DFT results

With r²SCAN-D4//ωB97X-D3(BJ), we obtain for the gas-phase dissociative electron attachment e⁻ + Si(NMe2)(OMe)2 → Si(NMe2)(OMe) + OCH3⁻ (remark: not checked against measurements) a thermochemical threshold energy at 0 K of 1.41 eV.
Calculations on the gas-phase dissociative electron attachment e⁻ + CoCl2(OMe2) → CoCl(OMe2)⁻ (as loosely held pieces) + Cl with ωB97M-V//ωB97X-D3(BJ) (remark: not checked against measurements) yield a thermochemical threshold energy at 0 K of 3.44 eV.
With PBE0-D3(BJ)//ωB97X-D3(BJ), we obtain for the process e⁻ + In(O2CH)2 → In(O2CH)⁻ + O2CH (DEA, gas phase) (remark: not checked against measurements) a thermochemical threshold energy at 0 K of 1.69 eV.
With CCSD(T)//ωB97X-D3(BJ), we obtain for the gas-phase dissociative ionization e⁻ + GaMe3(OH2) → GaMe2(OH2)⁺ + CH3 + 2 e⁻ (remark: not checked against measurements) a thermochemical threshold energy at 0 K of 8.43 eV.
Calculations on the gas-phase electron-impact dissociative ionization OsBr3 + e⁻ → Br⁺ + OsBr2 + 2e⁻ with r²SCAN-D4//ωB97X-D3(BJ) (remark: not checked against measurements) yield a thermochemical threshold energy at 0 K of 14.99 eV.
Calculations on the gas-phase ion-pair formation e⁻ + W(CO)3(N2) → W(CO)3⁻ + N2⁺ + e⁻ with B2GP-PLYP-D3(BJ)//ωB97X-D3(BJ) (remark: not checked against measurements) yield a thermochemical threshold energy at 0 K of 14.84 eV.
With B2GP-PLYP-D3(BJ)//ωB97X-D3(BJ), we obtain for the gas-phase dissociative electron attachment e⁻ + Hf(NMe2)2(OH) → Hf(NMe2)(OH) + NMe2⁻ (remark: not checked against measurements) a thermochemical threshold energy at 0 K of 3.31 eV.
With CCSD(T)//ωB97X-D3(BJ), we obtain for the gas-phase dissociative ionization e⁻ + GeHMeCl2 → GeHMeCl⁺ + Cl + 2 e⁻ (remark: not checked against measurements) a thermochemical threshold energy at 0 K of 11.62 eV.
Calculations on the gas-phase dissociative electron attachment e⁻ + WCl5(OiPr) → WCl4(OiPr)⁻ + Cl with B2GP-PLYP-D3(BJ)//ωB97X-D3(BJ) (remark: not checked against measurements) yield a thermochemical threshold energy at 0 K of -0.12 eV.
Calculations on the gas-phase dissociative ionization e⁻ + GaH(NMe3) → Ga(NMe3) + H⁺ + 2 e⁻ with B2GP-PLYP-D3(BJ)//ωB97X-D3(BJ) (remark: not checked against measurements) yield a thermochemical threshold energy at 0 K of 16.38 eV.
Calculations on the gas-phase ion-pair formation e⁻ + GeClBr → GeBr⁺ + Cl⁻ + e⁻ with ωB97M-V//ωB97X-D3(BJ) (remark: not checked against measurements) yield a thermochemical threshold energy at 0 K of 7.69 eV.
Calculations on the gas-phase dissociative ionization e⁻ + Sc(OMe)3 → Sc(OMe)2⁺ + OCH3 + 2 e⁻ with PBE0-D3(BJ)//ωB97X-D3(BJ) (remark: not checked against measurements) yield a thermochemical threshold energy at 0 K of 10.36 eV.
Calculations on the gas-phase dissociative electron attachment e⁻ + BF3(thf) → BF2(thf) + F⁻ (thf: tetrahydrofuran) with ωB97M-V//ωB97X-D3(BJ) (remark: not checked against measurements) yield a thermochemical threshold energy at 0 K of 4.19 eV.
Calculations on the gas-phase ion-pair formation e⁻ + InH(NEt2) → In(NEt2)⁺ + H⁻ + e⁻ with r²SCAN-D4//ωB97X-D3(BJ) (remark: not checked against measurements) yield a thermochemical threshold energy at 0 K of 7.11 eV.
With r²SCAN-D4//ωB97X-D3(BJ), we obtain for the gas-phase ion-pair formation e⁻ + B(CH2Ph)Cl2 → B(CH2Ph)Cl⁺ (rearranged) + Cl⁻ + e⁻ (remark: not checked against measurements) a thermochemical threshold energy at 0 K of 7.75 eV.
With CCSD(T)//ωB97X-D3(BJ), we obtain for electron ionization of gaseous CuCl(C2H4) with neutral loss of CuCl to leave C2H4⁺ and 2 free electrons (remark: not checked against measurements) a thermochemical threshold energy at 0 K of 12.27 eV.
Calculations on the gas-phase electron-impact dissociative ionization BFI2 + e⁻ → I⁺ + BFI + 2e⁻ with CCSD(T)//ωB97X-D3(BJ) (remark: not checked against measurements) yield a thermochemical threshold energy at 0 K of 13.58 eV.
With ωB97M-V//ωB97X-D3(BJ), we obtain for the gas-phase ion-pair formation e⁻ + CH2FCN → CH2CN⁺ + F⁻ + e⁻ (parent molecule: fluoroacetonitrile) (remark: not checked against measurements) a thermochemical threshold energy at 0 K of 11.08 eV.
With B2GP-PLYP-D3(BJ)//ωB97X-D3(BJ), we obtain for the gas-phase dissociative ionization e⁻ + TaMe5 → TaMe4 + CH3⁺ + 2 e⁻ (remark: not checked against measurements; a structure keeps a stray imaginary mode) a thermochemical threshold energy at 0 K of 12.17 eV.
Calculations on the dissociative attachment process e + GeCl3(NH2) → Cl + GeCl2(NH2)⁻ in the gas phase with CCSD(T)//ωB97X-D3(BJ) (remark: not checked against measurements) yield a thermochemical threshold energy at 0 K of 0.79 eV.
With ωB97M-V//ωB97X-D3(BJ), we obtain for the dissociative attachment process e + RuClBr3 → Br + RuClBr2⁻ in the gas phase (remark: not checked against measurements) a thermochemical threshold energy at 0 K of -2.06 eV.
Calculations on the gas-phase dissociative ionization e⁻ + AsO2I → AsO2⁺ + I + 2 e⁻ with CCSD(T)//ωB97X-D3(BJ) (remark: not checked against measurements) yield a thermochemical threshold energy at 0 K of 12.22 eV.
Calculations on the gas-phase dissociative electron attachment e⁻ + SiMe2(iPr) → SiMe(iPr)⁻ + CH3 with PBE0-D3(BJ)//ωB97X-D3(BJ) (remark: not checked against measurements) yield a thermochemical threshold energy at 0 K of 2.16 eV.
With r²SCAN-D4//ωB97X-D3(BJ), we obtain for the gas-phase ion-pair formation e⁻ + Cu(PMe3) → Cu⁻ + PMe3⁺ + e⁻ (remark: not checked against measurements) a thermochemical threshold energy at 0 K of 7.44 eV.
With B2GP-PLYP-D3(BJ)//ωB97X-D3(BJ), we obtain for the gas-phase dissociative electron attachment e⁻ + SnCl3(OMe) → SnCl2(OMe) + Cl⁻ (remark: not checked against measurements) a thermochemical threshold energy at 0 K of 0.02 eV.
Calculations on the gas-phase dissociative electron attachment e⁻ + InH2(tBu) → InH(tBu)⁻ + H with PBE0-D3(BJ)//ωB97X-D3(BJ) (remark: not checked against measurements) yield a thermochemical threshold energy at 0 K of 1.48 eV.
With B2GP-PLYP-D3(BJ)//ωB97X-D3(BJ), we obtain for the gas-phase dissociative ionization e⁻ + ScCp3 → ScCp2⁺ + Cp + 2 e⁻ (remark: not checked against measurements) a thermochemical threshold energy at 0 K of 8.33 eV.
With CCSD(T)//ωB97X-D3(BJ), we obtain for the reaction CdCl2(g) + e⁻ → CdCl⁺(g) + Cl⁻(g) + e⁻ (remark: not checked against measurements) a thermochemical threshold energy at 0 K of 9.00 eV.
With r²SCAN-D4//ωB97X-D3(BJ), we obtain for the gas-phase dissociative electron attachment e⁻ + SnCl4(NMe3) → SnCl3(NMe3)⁻ (as loosely held pieces) + Cl (remark: not checked against measurements) a thermochemical threshold energy at 0 K of 0.07 eV.
With r²SCAN-D4//ωB97X-D3(BJ), we obtain for the reaction TiHCl(g) + e⁻ → TiCl⁺(g) + H⁻(g) + e⁻ (remark: not checked against measurements) a thermochemical threshold energy at 0 K of 9.18 eV.
With CCSD(T)//ωB97X-D3(BJ), we obtain for the gas-phase dissociative ionization e⁻ + MoOCl3 → MoOCl2⁺ + Cl + 2 e⁻ (remark: not checked against measurements; some of this molecule's thresholds have a large triples correction) a thermochemical threshold energy at 0 K of 12.48 eV.
With CCSD(T)//ωB97X-D3(BJ), we obtain for the process e⁻ + Rh(OH)2 → Rh(OH)⁻ + OH (DEA, gas phase) (remark: not checked against measurements; a ground state's spin is unsure) a thermochemical threshold energy at 0 K of 2.27 eV.